compound, symmetry, functional, volume [Å³/atom]
NiCoTe4, P2/m, r2SCAN+rVV10, 22.7
CaCe2Br6, C2/m, r2SCAN+rVV10, 33.1